4H-niobium diselenide
functional: DFT (LDA)
remark: doubtful
average DOS within approximately ±0.4 eV of the Fermi level: 0.707 states/eV per atom

ordered Ge0.5SiSn0.5C (P3m1), neutral interstitial Cu atom, 24-atom supercell
functional: DFT (PBE)
average DOS within approximately ±0.4 eV of the Fermi level: 0.171 states/eV per atom

ordered Si0.5Ge0.125Sn0.375 (P2), As-on-Sn substitution (next to 2 Si and 2 Sn), 1 in every 12 substituted
functional: DFT (LDA)
remark: doubtful
average DOS within approximately ±0.4 eV of the Fermi level: 0.136 states/eV per atom

Pb2Si2Ge3C (Fmm2)
functional: optB88-vdW
average DOS within approximately ±0.4 eV of the Fermi level: 0.334 states/eV per atom

intermetallic Ti2Cd (I4/mmm)
functional: AM05
average DOS within approximately ±0.4 eV of the Fermi level: 0.765 states/eV per atom

PtBi2 (P31m)
functional: WC
average DOS within approximately ±0.4 eV of the Fermi level: 0.427 states/eV per atom

intermetallic PtCuAl4 (I422), Sn-on-Al substitution, 1 in every 16 substituted
functional: DFT (PBE)
average DOS within approximately ±0.4 eV of the Fermi level: 0.349 states/eV per atom

intermetallic W3Al5 (Pmmm), Cd-on-Al substitution (site 3 of 4), 20% Cd-doped
functional: DFT (PBEsol)
average DOS within approximately ±0.4 eV of the Fermi level: 0.613 states/eV per atom